crystal  space group  case  functional  remark  result
BaSrB2Se5  P1  on the lattice of BaSrB2S5  PBEsol  without LO-TO splitting  maximum zone-center phonon frequency (no LO-TO splitting) 813 cm⁻¹
monoclinic ordered Cd0.2Hg0.2Zn0.6S0.6Te0.4  Cm  -  PBEsol  -  volume 25 A^3/atom